DFT results

Ag2 Ca1 Si2 [I4/mmm], neutral Ca monovacancy (VCa), periodic cell with 25 atoms by r2SCAN -> electronic DOS in a window of about ±0.4 eV centered on the Fermi energy 0.345 states/eV per atom
Ge1 Pd1 Ti1 [P-6m2], neutral Ge monovacancy (VGe), periodic cell with 36 atoms by optPBE-vdW -> electronic DOS in a window of about ±0.4 eV centered on the Fermi energy 0.730 states/eV per atom
S2 Se1 Sn3 Te1 [P-1] by r2SCAN -> electronic DOS in a window of about ±0.4 eV centered on the Fermi energy 0.337 states/eV per atom
HfTi3C2N2 [Pmmm], neutral N vacancy (next to 2 Hf and 4 Ti), 32-atom cell by r2SCAN -> electronic DOS in a window of about ±0.4 eV centered on the Fermi energy 0.275 states/eV per atom
Au1 Ca1 O6 Pt2 [C2/m], O-site F (FO) (3-fold site), site fraction 1/18 by mBEEF -> electronic DOS in a window of about ±0.4 eV centered on the Fermi energy 0.264 states/eV per atom
Ca1 Ga6 Ni2 Pd2 [Amm2] by HSE06 -> electronic DOS in a window of about ±0.4 eV centered on the Fermi energy 0.300 states/eV per atom, enthalpy of mixing ΔH_mix from the P-6m2 end members CaPd4Ga6 and CaNi4Ga6 -6.031 meV per atom
Hf1 Se4 Ta1 [P-3m1], neutral Ta monovacancy (VTa), periodic cell with 36 atoms by mBEEF -> electronic DOS in a window of about ±0.4 eV centered on the Fermi energy 0.336 states/eV per atom
Ga1 In2 Pt5 [Pbam] by r2SCAN -> electronic DOS in a window of about ±0.4 eV centered on the Fermi energy 0.300 states/eV per atom, G_VRH 31.26 GPa, VRH Young's modulus 88.79 GPa, enthalpy of mixing ΔH_mix from the Pbam end members Pt5Ga3 and Pt5In3 -8.477 meV per atom, ν_VRH 0.420, vL (polycrystal) 3.736 km/s
Al19 La7 Pt28 Sn2 [P1], short dopant–dopant distance by PBEsol -> electronic DOS in a window of about ±0.4 eV centered on the Fermi energy 0.320 states/eV per atom, pair interaction energy (negative = attractive) -1.234 eV
Ca2Zn3Ga4Al [P-4m2], neutral Ca vacancy, 40-atom cell by r²SCAN+SOC -> electronic DOS in a window of about ±0.4 eV centered on the Fermi energy 0.280 states/eV per atom
LaTi3O7 [P21/m] by r2SCAN (remark: doubtful: the average over energy may be far from the value at the Fermi level itself, and can even change the other way) -> electronic DOS in a window of about ±0.4 eV centered on the Fermi energy 0.268 states/eV per atom
C4 Mo2 Ta1 W1 [P3m1], neutral C monovacancy (VC) (next to 6 Mo), periodic cell with 32 atoms by r2SCAN -> electronic DOS in a window of about ±0.4 eV centered on the Fermi energy 0.344 states/eV per atom
Mo1 N2 Zr1 [R-3] by LDA -> electronic DOS in a window of about ±0.4 eV centered on the Fermi energy 0.309 states/eV per atom
ordered Hf0.125Ti0.875N [Cmmm], neutral Ti monovacancy (VTi) (site 3 of 4), periodic cell with 32 atoms by HSE06 -> electronic DOS in a window of about ±0.4 eV centered on the Fermi energy 0.277 states/eV per atom
Cr3Si-type Ti3Pt, Pt-site Zn (ZnPt), site fraction 1/8 by r2SCAN -> electronic DOS in a window of about ±0.4 eV centered on the Fermi energy 1.150 states/eV per atom
Ta3W2Fe [P4/mmm] by vdW-DF-cx -> electronic DOS in a window of about ±0.4 eV centered on the Fermi energy 0.683 states/eV per atom, spin polarisation in the vicinity of the Fermi level 16.19 %, highest spin moment of any atom 0.904 μB
Zr3TiMoC5 [Cm], neutral O interstitial, 30-atom cell by TASK (remark: doubtful: the cells may differ in a second way, such as a distortion that only some of them made, so their differences needn't come from the stated change) -> electronic DOS in a window of about ±0.4 eV centered on the Fermi energy 0.148 states/eV per atom
La1 Rh6 Sb1 Si3 [P-6m2], neutral Si monovacancy (VSi), periodic cell with 33 atoms by PBEsol -> electronic DOS in a window of about ±0.4 eV centered on the Fermi energy 0.443 states/eV per atom
O9 Y1 Zr4 [P1], O-site S (SO) (site 4 of 9), dopant: S, 5.56% by r2SCAN (remark: doubtful: the average over energy may be far from the value at the Fermi level itself, and can even change the other way) -> electronic DOS in a window of about ±0.4 eV centered on the Fermi energy 0.194 states/eV per atom
Cu3 Rh1 Zr4 [R-3m], Rh-site Au (AuRh), site fraction 1/4 by r2SCAN -> electronic DOS in a window of about ±0.4 eV centered on the Fermi energy 0.888 states/eV per atom
Ag2 Al3 Ni1 [P-6m2], neutral Ni monovacancy (VNi), periodic cell with 24 atoms by PBEsol -> electronic DOS in a window of about ±0.4 eV centered on the Fermi energy 0.293 states/eV per atom
AuIn2 [Fm-3m] by HISS (remark: doubtful) -> electronic DOS in a window of about ±0.4 eV centered on the Fermi energy 0.261 states/eV per atom
Ag2 In1 Mg1 [Fm-3m], Ag-site Pt (PtAg), site fraction 1/16 by LDA (remark: doubtful) -> electronic DOS in a window of about ±0.4 eV centered on the Fermi energy 0.233 states/eV per atom
Au4 La1 Sb1 [F-43m] by HSE06 (remark: doubtful) -> electronic DOS in a window of about ±0.4 eV centered on the Fermi energy 0.245 states/eV per atom